Calculated properties

Sr2PdCuAs2 [P-6m2], neutral As-on-Cu antisite, 24-atom cell by r²SCAN (remark: doubtful) => density of states within about 0.4 eV of the Fermi level 0.241 states/eV per atom